Computed values

clean Si(001)-(2×1) surface, band of the rock of CH3 bonded to Ge (mixed with the scissor of GeH2 bonded to C and Si; the lower in wavenumber of 2 such; one mode per cell) at the reacting site after the step GeH3CH3(g) → GeH2CH3* + H* (at the two atoms of one dimer (bare Si and bare Si)), cell area 2.4 nm²
functional: rev-vdW-DF2
remark: the product may have lower forms
harmonic wavenumber: 796 cm-1